extra O atom at an interstitial site in an Pt(111)/a-SiO2/Pt(111) sandwich (distance to the outermost electrode plane 2.0 Å, interface 1, sheet density 9.9×10¹³ cm⁻²) was studied in hybrid DFT (HSE06) (remark: one site in one model; run without spin; not checked against measurements), where its formation energy at the electrode's Fermi level (against O2 molecules) equals -1.41 eV.

Within r2SCAN+rVV10//rev-vdW-DF2, adsorbed NH2N on Mo(110) (remark: the same calculation in rev-vdW-DF2 missed its lab check) is found to have a formation energy (against NH3(g) and H2(g)) of -0.26 eV.

An ordered monolayer of the silanetriol C11H26O3Si (O-H* + R-Si(OH)3 → O-Si(OH)2R* + H2O, R = undecyl) on β-Si3N4(0001) terminated with 6.0 OH nm⁻² and 6.0 NH nm⁻² (coverage 2 molecules nm⁻², 1 per surface cell) was studied in rev-vdW-DF2 (remark: this kind of calculation missed its lab check; such tilts were far too large; the silanes aren't cross-linked), where its tilt of the tails from the surface normal equals 69 degrees.

Hf(NMe2)4 adsorbed on a free monolayer of WS2 (undissociated, 0.72 molecules/nm²) was studied in rev-vdW-DF2//r2SCAN+rVV10 (remark: not checked against measurements), where its adsorption energy (negative if bound) equals -0.67 eV.

an isolated slab of 6 cation layers cut parallel to the (-201) plane of β-Ga2O3 (space group C2/m) (orientation referred to a 12.2 Å × 3.0 Å × 5.8 Å cell, in-plane strain εxx = εyy = +2%, uncovered faces) was studied in PBEsol on r2SCAN+rVV10 geometries (remark: not checked against measurements), where its surface energy (mean of both faces, relative to the equally strained crystal) equals 0.81 J/m², its energy relative to the bulk β (C2/m) phase without strain equals 213.0 meV per cation, its energy of the equally strained crystal that it was cut from relative to the bulk β (C2/m) phase without strain equals 16.1 meV per cation and its magnitude of the difference between its faces' vacuum levels equals 0.00 eV.

Within rev-vdW-DF2, Ti grown pseudomorphically on Mo(100) (remark: the same calculation in r2SCAN+rVV10 missed its lab check on wetting) is found to have an energy per atom to add monolayer 1 from the unstrained bulk metal (negative if it wets) of -1.21 eV, an energy per atom to add monolayer 2 from the unstrained bulk metal of -0.03 eV, an energy per atom to add monolayer 3 from the unstrained bulk metal of 0.13 eV, a change in surface energy from the first monolayer, against the bulk metal of -1.95 J/m², a binding energy per atom of the first monolayer against free atoms (positive if bound) of 6.59 eV and an energy per atom to bury the first monolayer under the substrate's top layer of 0.97 eV.

Within one-shot HSE06 on r2SCAN+rVV10 orbitals and geometries, a freestanding Hf0.5Zr0.5O2 membrane with (111) faces and 5 cation layers, derived from the polar oIII polymorph (Pca2_1) (c-axis polarization, plane-by-plane Hf/Zr alternation, top and bottom each with 2 NH in place of O per 45 Å² cell) (remark: not checked against measurements; sensitive to the arrangement of H) is found to have a change in ionisation energy from the bare film (from the bulk band edge, mean of both faces) of -1.13 eV.

Within scalar-relativistic r2SCAN, a two-atom system of uncharged C and S in free space (best candidate found for the electronic ground state) is found to have a highest occupied orbital energy (0.35 Å apart) of -3.66 eV, a highest occupied orbital energy (0.4 Å apart) of -3.71 eV, a highest occupied orbital energy (0.45 Å apart) of -3.69 eV, a highest occupied orbital energy (0.5 Å apart) of -3.65 eV, a highest occupied orbital energy (0.6 Å apart) of -3.53 eV and a highest occupied orbital energy (0.7 Å apart) of -3.48 eV.

the reaction CH2CN(g) + e⁻ → CN⁺(g) + CH2(g) + 2e⁻ (parent molecule: cyanomethyl radical) was studied in ωB97M-V//ωB97X-D3(BJ) (remark: not checked against measurements), where its thermochemical threshold energy at 0 K equals 20.01 eV.

Within CCSD(T) with measured sublimation enthalpies, the reaction 1/2 [RhCl(PF3)2]2(g) + 1/2 H2(g) → Rh(s) + 2 PF3(g) + HCl(g) is found to have a reaction enthalpy at 298 K of 0.93 eV.

gaseous FeF(CO)3⁺ (cation of: tricarbonylfluoroiron) was studied in ωB97M-V//ωB97X-D3(BJ), where its ground-state spin multiplicity equals 5.

Within transition-state theory on ωB97M-V//PBE0-D3(BJ), the gas-phase reaction SeH(OEt) → SeH(OH) + C2H4 (remark: not checked against measurements) is found to have a log10 of the high-pressure rate constant in s⁻¹ (200 °C) of -14.2, a log10 of the high-pressure rate constant in s⁻¹ (300 °C) of -9.3 and a log10 of the high-pressure rate constant in s⁻¹ (400 °C) of -5.8.

β-Ga2O3 (C2/m) with Hf on 2.5% of the Ga sites (9.5×10²⁰ cm⁻³) (periodic array of neutral dopants, site beside 6 O, at the undoped r2SCAN lattice, no spin-orbit coupling) was studied in TASK on r2SCAN geometries (remark: not checked against measurements), where its Fermi level above the conduction band edge (undoped host with as many electrons in rigid bands) equals 0.971 eV and its density of states at the Fermi level (undoped host with as many electrons in rigid bands) equals 1.8e+21 per eV per cm³.

the reaction Ir(CH2CHCHCH2)Cp(g) + 15/2 chd(g) → Ir(s) + 17/2 C6H6(g) + 4 H2(g) + 3 CH4(g) (chd: 1,3-cyclohexadiene) was studied in CCSD(T) with measured sublimation enthalpies, where its reaction enthalpy at 298 K equals -5.73 eV.

An Al atom (in C4H10Al; bonded to 2 C, and to 2 O of the surface) of the adsorbed product of the step O-H* + AlEt3 → O-AlEt2* + C2H6 on hydroxylated α-Al2O3(0001), with 15.3 bridging OH per nm² (coverage 0.73 per nm²) was studied in PBEsol ΔSCF on r2SCAN+rVV10 geometries (remark: its lab check passed, but had no case like this; its calibration, in a metal, may not carry over; the product may have lower forms), where its core-level Al 2p3/2 binding energy (from the vacuum level of the adsorbate-free surface, calibrated to one measured line) equals 76.94 eV.

Within CCSD(T)//ωB97X-D3(BJ), gaseous C2F5Br (name: bromopentafluoroethane) (remark: not checked against measurements) is found to have an adiabatic electron affinity of 0.97 eV and an anion vertical detachment energy of 3.01 eV.

Within ωB97M(2)//PBE0-D3(BJ), the gas-phase reaction Ta(NMe2)5 + H2S → Ta(NMe2)4(SH) + HNMe2 (remark: not checked against measurements; the barrier from the reactants' complex may be much higher) is found to have an activation enthalpy at 298 K (one step, from separated reactants) of 10.4 kJ/mol.

A phosphorus atom occupying a carbon lattice site (P_C) in 4H-CSi (space group P6_3mc, hexagonal) (polytype 4H, cubic (k) C lattice site, charge state q = +1) was studied in DFT (PBEsol), where its on-site force constant of P (softest direction) equals 24.5 eV/Å², its on-site force constant of P (intermediate direction) equals 24.5 eV/Å² and its on-site force constant of P (stiffest direction) equals 25.1 eV/Å².

the reaction Ti(HBr)N* → TiN* + HBr* on N/Ti-terminated TiN(100) was studied in r2SCAN+rVV10//rev-vdW-DF2 (remark: the same calculation in rev-vdW-DF2 missed its lab check; freeing the products takes more than this barrier; only an estimate, as no saddle converged; a reactant or product has no intact minimum), where its activation barrier from the adsorbed reactant equals 0.20 eV.

Within HSE06 on r2SCAN geometries, an O atom (bonded to 2 In and 1 Ga at 1.83 to 2.18 Å) in amorphous multicomponent oxide with In, Ga and Zn cations in a mole ratio of 2:1:1 (quenched sample no. 4, free of defects) (remark: such values missed their lab check; a learned potential made the glass) is found to have a quadrupole coupling C_Q of ¹⁷O of 4.19 MHz.

Within r2SCAN ΔSCF on r2SCAN+rVV10 geometries, a surface Ru atom (bonded to 9 Ru, and to P of the adsorbate; 0.1 Å above the adsorbate-free surface's top heavy atom; one of 3 alike) beside reacted PCl3 (split into P (on Ru) and 3 × Cl (on Ru)) on bare (0001)-oriented ruthenium surface (at a coverage of 0.99/nm²) (remark: its lab check passed, but had no case like this; other products may be lower) is found to have a core-level Ru 3d5/2 binding energy (from the Fermi level, calibrated to one measured line) of 279.72 eV, a core-level Ru 3d5/2 binding-energy shift (relative to the substrate's own line) of -0.28 eV, an initial-state part of the Ru 3d5/2 shift (relative to the substrate's own line) of -0.25 eV and a final-state (screening) part of the Ru 3d5/2 shift (relative to the substrate's own line) of -0.03 eV.

TiCpCl adsorbed on Al-terminated γ-TiAl(110) was studied in rev-vdW-DF2, where its net Bader charge on the adsorbate equals -0.25 e, its work function change on adsorption (one adsorbate per 1.37 nm²) equals -0.29 eV and its highest harmonic wavenumber of the adsorbate equals 3153 cm-1.

Within DFT (LDA), perovskite-structured CaTiO3 ((110) film clamped to the lattice of SrRuO3, space group Pna21, pseudocubic axes a ≤ b) (remark: the same calculation in r2SCAN+rVV10 missed its lab check; the cell is polar, so this may be a frozen ferroelectric's response; r2SCAN+rVV10 missed a lab check of how strain shifts anatase's soft mode) is found to have a soft-mode frequency along a of 125 cm-1, a soft-mode frequency along b of 125 cm-1, a soft-mode frequency along c of 139 cm-1, a soft-mode share of the ionic permittivity along a of 0.40, a soft-mode share of the ionic permittivity along b of 0.40 and a soft-mode share of the ionic permittivity along c of 0.41.

*CH3CH2CH2 → *CH3CHCH2 + *H on t-WSi2(112) (tetragonal phase, Si-terminated) was studied in harmonic transition-state theory on r2SCAN+rVV10//rev-vdW-DF2 (remark: the same calculation in rev-vdW-DF2 missed its lab check on barriers; the barrier may be too low, as DFT didn't follow the whole path), where its log10 of the forward rate constant in s⁻¹ (200 °C) equals -4.7, its log10 of the forward rate constant in s⁻¹ (300 °C) equals -1.5, its log10 of the forward rate constant in s⁻¹ (400 °C) equals 0.7 and its log10 of the backward rate constant in s⁻¹ (300 °C, per site at unit coverages) equals -0.6.